DFT-PBEsol run on LaNiGa (C2/m) finished: bulk modulus B0 = 77 GPa
DFT-PBEsol run on Ca6Mg2C (Fm-3m) finished: bulk modulus B0 = 25 GPa
MACE-MPA-0 (machine-learned potential) run on Sc2FePd (P4/mmm) finished: bulk modulus B0 = 113 GPa
DFT-PBEsol run on Ti2HfC (P63/mmc) finished: bulk modulus B0 = 139 GPa
vdW-DF2 run on HfRuIrAl (F-43m) finished: bulk modulus B0 = 185 GPa
MACE-MPA-0 (machine-learned potential) run on PtBiTe (Pmn21) finished: bulk modulus B0 = 82 GPa
DFT-PBEsol run on As4 Ga7 Sb3 (R3m, No. 160) finished: bulk modulus B0 = 60 GPa
PET-MAD-S 1.6 (machine-learned potential) run on Po2 Rb3 Se2 Ta1 (Fmm2, No. 42) finished: bulk modulus B0 = 14 GPa
DFT-PBEsol run on Br1 Ca2 P1 (R3̄m, No. 166) finished: bulk modulus B0 = 38 GPa
DFT-PBEsol run on Sr₂PtAl intermetallic (R3m, No. 160) finished: bulk modulus B0 = 26 GPa
PET-OMat-S (machine-learned potential) run on HfAuCu4 (F-43m) finished: bulk modulus B0 = 145 GPa
SevenNet-0 (machine-learned potential) run on NbNi₂Al intermetallic (P4/mmm, No. 123) finished: bulk modulus B0 = 190 GPa
DFT-PBEsol run on Cl1 F1 Lu1 O6 S2 Sc1 (Pm, No. 6) finished: bulk modulus B0 = 51 GPa
DFT-PBEsol run on Rb₂CaThSe₄ (rubidium calcium thorium selenide) (P2/m, No. 10) finished: bulk modulus B0 = 34 GPa
DFT-PBEsol run on Be4 K1 Li2 Na1 Sb4 (C2/m, No. 12) finished: bulk modulus B0 = 38 GPa
MACE-MPA-0 (machine-learned potential) run on NbPt₆Ga intermetallic (P4/mmm, No. 123) finished: bulk modulus B0 = 233 GPa
PET-MAD-S 1.6 (machine-learned potential) run on Bi1 Nb1 Si1 (P4/nmm, No. 129) finished: bulk modulus B0 = 112 GPa
DFT-PBEsol run on BaPdAgCd intermetallic (R3m, No. 160) finished: bulk modulus B0 = 46 GPa
DFT-PBEsol run on Y2ScInN4 (Pmmm) finished: bulk modulus B0 = 177 GPa
DFT-HSE06 run on MgHfIrGa (F-43m) finished: bulk modulus B0 = 143 GPa
DFT-HSE06 run on HfTiNi₆ intermetallic (P6̄m2, No. 187) finished: bulk modulus B0 = 202 GPa
DFT-HSE06 run on KLiMgTe₂ (potassium lithium magnesium telluride) (P3m1, No. 156) finished: bulk modulus B0 = 23 GPa
DFT-PBEsol run on CdNiOS (P4/nmm) finished: bulk modulus B0 = 90 GPa
HSE03 run on MgRhCuSn intermetallic (F4̄3m, No. 216) finished: bulk modulus B0 = 123 GPa